{"compound": "CH₂C(CH)NH₂* dissociating to CH₂C(CH)NH* + H* on Al/Cu-terminated θ-CuAl₂(101)", "method": "harmonic transition-state theory on optB88-vdW//rev-vdW-DF2", "remark": "the same calculation in rev-vdW-DF2 missed its lab check on barriers; a pose that displaces a surface atom is lower", "log10 of the reverse rate coefficient in s⁻¹ per surface site at 300 °C, for unit coverages of the reacting species": 1.3}